First-principles data

| Compound | Space group | Case | Method | ΔE_rxn for hydrolytic decomposition yielding H2Se [eV per H₂O] |
|---|---|---|---|---|
| Cd3GeSe5 | C2221 | anion: Se | r²SCAN+rVV10 | 0.41 |